Calculated properties

formula & symmetry & system & functional & remark & result \\
\hline
monoclinic HfO2(010) between Mo(110) electrodes with 5.6 more O per nm² & - & Hf atom (bonded to 1 H at 1.98 Å and 6 O at 2.06 to 2.29 Å; bonded to the added H; 2.7 Å into the monoclinic HfO2(010) from the electrode's outer plane) at interstitial H (1.6 Å into the monoclinic HfO2(010) from the electrode's outer plane) in a stack & r2SCAN ΔSCF & atoms' shifts narrowly missed their lab check; one small model of the interface; the oxide's binding energies are probably too high & difference of the Hf 4f binding energy from that of gaseous HfF4 (the solid's counted from the Fermi level, and the gas's from the vacuum level) -9.09 eV \\
monoclinic (P21/c) Hf0.5Zr0.5O2 with La on 6.25% of the cation sites and H on 3.12% of the anion sites & - & stress-free, one quasi-random Hf15Zr15La2O62H2 cell & DFT-r2SCAN & not checked against measurements & energy relative to the polar Pca21 phase -27.1 meV per formula unit \\
cubic Mo & Im$\bar{3}$m, no. 229 & randomly distributed substitutional Ar on Mo sites, concentration of 6.0 per 100 host sites, no thermal vibrations, isotropic average & r2SCAN + Kubo-Greenwood on PBEsol geometries & - & residual resistivity 51.6 μΩ cm; residual resistivity per defect concentration 8.6 μΩ cm per % of sites \\
hexagonal TiB$_{2}$ & P6/mmm, no. 191 & Mg diffusion via vacancies, substitutional on the Ti site, paired with V_Ti & DFT-r2SCAN & not checked against measurements; activation energies built on it missed their lab check & migration barrier (within the (001) plane) 5.65 eV; upper bound on the migration barrier (in all three dimensions) 8.66 eV; top of the highest hop in which the guest moves (above the lowest guest-vacancy pair) 2.76 eV \\